Computed values

Within r²SCAN+rVV10, MgBr2(0001) [P-3m1] on Cu2SiSe3(010) [Cc] is found to have an interfacial work of separation of 0.175 J/m^2, a shortest interatomic distance across the interface of 3.56 Å and a dipole-induced potential shift at the interface of 0.0203 eV.
Within r²SCAN+rVV10, K2S(110) [Fm-3m] on BN(110) [F-43m] is found to have an interfacial work of separation of 0.696 J/m^2, a shortest interatomic distance across the interface of 2.09 Å and a dipole-induced potential shift at the interface of -2.87 eV.
Within r²SCAN+rVV10, Sm(0001) [P63/mmc] on BP(110) [F-43m] (remark: this method failed a lab check: work of separation) is found to have an interfacial work of separation of 2.85 J/m^2.
Within r²SCAN+rVV10, the interface between V(110) and HfO2(100) (polar orthorhombic hafnia type) (remark: this method failed a lab check: a work of adhesion's change between two substrates) is found to have an interfacial work of separation of 2.77 J/m^2, a work of adhesion (capped at twice the metal surface energy) of 2.77 J/m^2 and a wetting angle of 93.1 degrees.
W2C(101) [Pbcn] on LaSb5O12(10-11) [R-3m] was studied in r²SCAN+rVV10 (remark: this method failed a lab check: work of separation), where its interfacial work of separation equals 2.75 J/m^2.
Within r²SCAN+rVV10, MgCl2(0001) [P-3m1] on In6WO12(0001) [R-3] is found to have an interfacial work of separation of 0.285 J/m^2, a shortest interatomic distance across the interface of 3.10 Å and a dipole-induced potential shift at the interface of -0.369 eV.
the interface between W(110) and rock salt-structured LiF(110) was studied in r²SCAN+rVV10 (remark: this method failed a lab check: a work of adhesion's change between two substrates), where its interfacial work of separation equals 0.720 J/m^2, its work of adhesion (capped at twice the metal surface energy) equals 0.715 J/m^2 and its wetting angle equals 145 degrees.
Within r²SCAN+rVV10, SrF2(111) [Fm-3m] on InSe(0001) [P63/mmc] is found to have an interfacial work of separation of 0.302 J/m^2, a shortest interatomic distance across the interface of 3.46 Å and a dipole-induced potential shift at the interface of 0.00682 eV.